Calculated properties

We ran CCSD(T)//ωB97X-D3(BJ) on the gas-phase reaction e + SbHF → SbH + F⁺ + 2e (remark: not checked against measurements) and found that its thermochemical threshold energy at 0 K is 21.51 eV.
When the gas-phase dissociation Hdmae → NMe2 + CH2CH2OH (parent molecule: 2-dimethylaminoethanol) is calculated with CCSD(T)//ωB97X-D3(BJ) (remark: not checked against measurements), the bond dissociation energy at 0 K is 3.45 eV.
We ran r²SCAN+rVV10 on rev-vdW-DF2 geometries on an ordered monolayer of the thiol C6H5F9S (R-SH → RS* + ½ H2, R = 1H,1H,2H,2H-perfluorohexyl) on pristine (111) facet of Ag (3.47 molecules per nm², 1 per cell) (remark: this kind of calculation missed its lab check; without the metal adatoms that real thiolates bind; such changes were mostly too negative) and found that its change in work function on coating is 1.05 eV.
When P on O's site in cubic Y2O3 [Ia-3] (with the pure elements as reservoirs) is calculated with r²SCAN with HSE06 band edges (remark: not checked against measurements), the formation energy with Fermi level in mid gap is 6.77 eV and the most stable charge with Fermi level in mid gap is 1 e.